1. Ba$_{15}$LaAcSn$_{15}$O$_{48}$ [P1], non-spin-polarized: B3LYP formation energy -2.35 eV/atom
2. ScPt$_{3}$ [P6$_{3}$/mmc]: r2SCAN density 16.55 g/cm³, energy above competing phases 35 meV/atom, cohesive energy 6.35 eV/atom, states at Fermi level 0.73 per eV per atom